First-principles data

When an O atom (bonded to 2 Ga and 1 Zn at 1.82 to 2.10 Å) in amorphous InGaZnO4 of low density (4.75 g/cm³) (defect-free, quenched sample 4) is calculated with LAK on r2SCAN geometries (remark: such values missed their lab check; a learned potential made the glass), the quadrupole coupling C_Q of ¹⁷O is 4.94 MHz.
When a Cl atom (in ClSi; bonded to Si) of reacted SiH3Cl (split into ClSi (on Ir) and 3 × H (on Ir)) on bare Ir(111) (coverage 0.98 per nm²) is calculated with r2SCAN ΔSCF on r2SCAN+rVV10 geometries (remark: its lab check passed, but had no case like this; other products may be lower), the core-level Cl 2p3/2 binding energy (from the Fermi level, calibrated to one measured line) is 199.60 eV.
We ran rev-vdW-DF2//r2SCAN+rVV10 on tetrakis(dimethylamido)titanium adsorbed on amorphous SiO$_2$ with 4.1 OH/nm² (surface cell area 1.45 nm²) (remark: not checked against measurements; one patch of a glass that a learned potential made; the slab has a lower form) and found that its molecular adsorption energy (negative if bound) is -1.15 eV.
We ran HSE06 on a vacancy of As in zinc-blende AlAs [F-43m] (in its lowest form at each charge) (remark: not checked against measurements) and found that its transition level above valence band (+1/-1) is 1.28 eV, its pressure coefficient of the transition level's height above the valence band (+1/-1) is -43 meV/GPa and its pressure coefficient of the transition level's depth below the conduction band (+1/-1) is 21 meV/GPa.